Simulation summary

| Compound | Space group | System | Method | Wavenumber below which modes carry 50% of the heat in a polycrystal with 100 nm grains [cm⁻¹] | Wavenumber below which modes carry 90% of the heat in a polycrystal with 100 nm grains [cm⁻¹] |
|---|---|---|---|---|---|
| HfNF | #14 | at 300 kelvin | DFT (r2SCAN) | 115 | 565 |
| Sr6YCr(BO3)6 | #148 | at 300 kelvin | r2SCAN+U | 58 | 169 |
| MgCoSnO4 | #74 | at 300 kelvin | r2SCAN+U | 93 | 262 |
| Sr2VS4 | #34 | at 300 kelvin | r2SCAN+rVV10 | 37 | 154 |
| Ba3In2As4 | C2/c | at 600 K | r2SCAN+rVV10 | 31 | 89 |
| LaSiO3F | P-62c | at 300 K | DFT (r2SCAN) | 61 | 293 |
| WMo3Te4S4 | #187 | at 300 kelvin | r2SCAN+rVV10 | 93 | 145 |
| BaCaZnAs2 | #36 | at 300 kelvin | r2SCAN+rVV10 | 54 | 141 |
| Ti2V4O9 | #165 | at 600 kelvin | r2SCAN+U | 111 | 262 |
| ordered Mg2Ge0.5Si0.5 | #123 | at 600 kelvin | DFT (r2SCAN) | 110 | 228 |
| Eu4OCl6 | #186 | at 300 kelvin | r2SCAN+rVV10 | 28 | 100 |
| Mg2MoO4 | #91 | at 300 kelvin | r2SCAN+U | 94 | 225 |
| TiIrZnAl | #216 | at 300 kelvin | DFT (r2SCAN) | 80 | 275 |
| MgSi2B12 | Pnma | at 600 K | DFT (r2SCAN) | 180 | 421 |
| InAl4S7 | Pmn21 | at 600 K | DFT (r2SCAN) | 44 | 181 |
| Sr3P14 | #14 | at 300 kelvin | DFT (r2SCAN) | 44 | 102 |
| AgGaSiS4 | #82 | at 600 kelvin | DFT (r2SCAN) | 40 | 112 |
| sodium bifluoride | #166 | at 300 kelvin | DFT (r2SCAN) | 93 | 161 |
| CaCuO2 | P4/mmm | at 300 K | DFT (r2SCAN) | 158 | 308 |
| La3BS6 | #36 | at 300 kelvin | DFT (r2SCAN) | 43 | 150 |
| CoAuO2 | #166 | at 300 kelvin | r2SCAN+U | 190 | 332 |
| AgSb5O13 | #63 | at 600 kelvin | DFT (r2SCAN) | 104 | 331 |
| Ba3CoNb2O9 | P-3m1 | at 300 K | r2SCAN+U | 90 | 314 |
| Hg2OI | #15 | at 300 kelvin | r2SCAN+rVV10 | 42 | 183 |